We ran r2SCAN on Rb11Ag3O5 [R3m] (wavelength: 633, thickness: 10) and found that its CIELAB a* is 16, its CIELAB b* is -10, its metric chroma (C*) is 19, its solar absorption efficiency of a flat surface is 66 %, its visible light transmission (VLT) at 10 nm film thickness is 88 % and its energy width of the hyperbolic regime is 0.85 eV.
We ran r2SCAN on Sr4Ta3VO12 [P4/mnc] (wavelength: 555, thickness: 200) and found that its CIELAB a* is 26, its CIELAB b* is 15, its metric chroma (C*) is 30, its solar absorption efficiency of a flat surface is 69 %, its visible light transmission (VLT) at 200 nm film thickness is 12 % and its energy width of the hyperbolic regime is 0.00 eV.
When Na3AgGaVO4 [R3m] (wavelength: 633, thickness: 10) is calculated with r2SCAN, the CIELAB a* is 5, the CIELAB b* is 44, the metric chroma (C*) is 45, the solar absorption efficiency of a flat surface is 48 %, the visible light transmission (VLT) at 10 nm film thickness is 93 % and the spectrally averaged (400–700 nm) volume-normalised absorption of a small nanosphere in water is 30.3 μm² per μm³.
When Lu2Hg9Ge4F24 [P-1] (wavelength: 633, thickness: 10) is calculated with r²SCAN+D4, the CIELAB a* is -1, the CIELAB b* is 10, the metric chroma (C*) is 10, the solar absorption efficiency of a flat surface is 48 %, the visible light transmission (VLT) at 10 nm film thickness is 75 % and the energy width of the hyperbolic regime is 1.22 eV.